{"compound": "NbRhCo4", "space_group": "F-43m", "system": "neutral Rh-on-Nb antisite, 24-atom cell", "method": "DFT-HSE06", "near-Fermi-level density of states (DOS, window half-width ≈ 0.4 eV) [states/eV per atom]": 0.481, "electron spin polarization in an energy window around EF [%]": -31.39, "total magnetization of the cell [Bohr magnetons]": 30.93, "maximum spin magnetic moment on a single atom [Bohr magnetons]": 2.125}